DFT results

pseudobrookite-type FeTi2O5, neutral interstitial oxygen, 48-atom host supercell by TASK -> total spin magnetic moment of the cell 26 μB, largest local magnetic moment (spin contribution) 4.042 μB
Mg2GeO4 in R-3, #148, neutral missing magnesium atom (site 1 of 2), 42-atom host supercell by PBEsol+SOC -> total spin magnetic moment of the cell 2 μB, largest local magnetic moment (spin contribution) 0.465 μB, largest magnitude of the atomic orbital moment μL 0.005 μB
CrVO4-type InPO4 in Cmcm, Ge substituting for In, 1 in 6 by GGA-PBEsol -> total spin magnetic moment of the cell 0.926 μB, largest local magnetic moment (spin contribution) 0.244 μB
CsRbK2Cl4 in P2/m, #10, neutral missing rubidium atom, 32-atom host supercell by r²SCAN -> total spin magnetic moment of the cell 1 μB, largest local magnetic moment (spin contribution) 0.122 μB